Ru/Cu(100) (single Ru adatom, 0.25 ML S) / r2SCAN+rVV10 (remark: functionals disagree on its spin; the added element's arrangement is assumed) / closest Cu separation at the diffusion saddle point (lowest-barrier hop) 2.41 angstrom / perpendicular height at the transition state for the most favourable hop, referenced to the clean surface's highest atom 0.39 angstrom / QTAIM (Bader) charge at the saddle point of the lowest-barrier hop 0.39 e / magnitude of the adatom's Hirshfeld spin moment at the transition state of the lowest-barrier hop 2.50 μ_B